Calculated properties

W3GeSi5 (Fmm2, no. 42) by DFT (r2SCAN) => unit-cell parameter a 4.571 Å, b lattice parameter 13.71 Å, lattice parameter c 7.863 Å
AsSeCl (P2_1/m, no. 11), sheet, 1 layer by DFT (LDA) => valence band maximum below the vacuum level 6.00 eV
CaAg2In intermetallic (P6_3/mmc, no. 194), (10-10) surface, 8.2 Å film by r2SCAN+D4 => surface energy σ 1.07 J/m^2
MnNi4Ge6 (manganese nickel germanide) (I-42m, no. 121) by DFT (LDA) => computed VBM–CBM gap 0.00 eV
TiTaMo2 intermetallic (P4mm, no. 99) by r2SCAN+SOC (remark: doubtful: it includes the strain energy of another functional's geometry) => ΔEf -0.09 eV per atom
LiTl2GaF6 (lithium thallium gallium fluoride) (P-3m1, no. 164), neutral V_F defect, 30-atom cell by AM05 => total spin magnetic moment of the cell 1 μ_B, highest spin moment of any atom 0.390 μ_B
MgLa2GeO6 (R-3, no. 148), Ca_La defect, 1 in 8 by DFT (r2SCAN) => computed maximum bandgap in the neighbourhood of the Fermi energy 5.000 eV, computed energy gap between occupied and unoccupied states 0.000 eV
BaMo3Te3 (barium molybdenum telluride), (0001) film, about 11 Å thick, with Sr for the outermost Ba by DFT (r2SCAN) => work function Φ 3.39 eV